First-principles data

Task: estimate the r2SCAN ΔSCF result for a complex of magnesium at the silicon position and beryllium at the silicon position in 4H-silicon carbide [P6_3mc] (4H polytype, charge -2, on the Si site with 4 C at 1.88 to 1.89 Å, atom: Be with 4 C at 1.77 to 2.11 Å, part of the defect) (remark: such values missed their lab check, which had only other elements; the ground state's spin is unsure).
Answer: Be 1s BE shift referenced to the beryllium-on-silicon defect with charge -2 0.22 eV

Q: What does PBEsol ΔSCF on r2SCAN geometries give for a complex of silicon at the aluminum position and beryllium at the aluminum position in aluminum arsenide (charge 0, atom: Be with 4 As at 2.29 to 2.35 Å, part of the defect) (remark: such values missed their lab check, which had only other elements; one k-point can split like atoms by about 0.3 eV)?
A: The Be 1s BE shift referenced to the beryllium-on-aluminum defect with charge -1 is 0.35 eV.